Simulation summary

Crystal	Symmetry	Case	Theory	Remark	Result
bare bixbyite Y2O3(111)	-	O atom (in CHO2; bonded to C, and to 2 Y of the surface) of reacted HCOOH (split into CHO2 (on Y) and H (on O)), coverage 0.52 per nm²	r2SCAN ΔSCF on r2SCAN+rVV10 geometries	not checked against measurements; other products may be lower	core-level O 1s binding-energy shift (relative to O bonded to C in gaseous HCOOH) -1.82 eV; initial-state part of the O 1s shift (relative to O bonded to C in gaseous HCOOH) 0.10 eV; final-state (screening) part of the O 1s shift (relative to O bonded to C in gaseous HCOOH) -1.92 eV
beta-gallium(III) oxide	-	pair made of an In dopant on a Ga site and an In dopant on a Ga site, charge 0, on the Ga site with 6 O at 1.94 to 2.07 Å, atom: O with 3 Ga at 1.85 to 1.95 Å, 3.3 Å from the defect	r2SCAN ΔSCF	such values missed their lab check	core-level O 1s binding-energy shift (relative to the same site in the perfect crystal) 0.12 eV; core-level O 1s binding-energy shift (relative to the mean over O's sites in the perfect crystal) 0.24 eV; initial-state part of the O 1s shift (relative to the same site in the perfect crystal) 0.17 eV; final-state (screening) part of the O 1s shift (relative to the same site in the perfect crystal) -0.05 eV
fluorinated monoclinic HfO2(-111), with 18.3 F per nm²	-	O atom (bonded to C, and to Hf of the surface) of intact adsorbed acetone, coverage 0.76 per nm²	r2SCAN ΔSCF on r2SCAN+rVV10 geometries	not checked against measurements; the surface is metastable, as it has a lower form; a bond of the surface opens	core-level O 1s binding-energy shift (relative to O bonded to C in gaseous acetone) 1.64 eV; initial-state part of the O 1s shift (relative to O bonded to C in gaseous acetone) 3.16 eV; final-state (screening) part of the O 1s shift (relative to O bonded to C in gaseous acetone) -1.52 eV
hexagonal lanthana	P-3m1	pair made of a Zr dopant on a La site and a La monovacancy, charge -2, atom: O with 3 La at 2.29 to 2.33 Å, 2.5 Å from the defect	HSE06 ΔSCF on r2SCAN geometries	such values missed their lab check	core-level O 1s binding-energy shift (relative to the same site in the perfect crystal) -0.64 eV; core-level O 1s binding-energy shift (relative to the mean over O's sites in the perfect crystal) -0.51 eV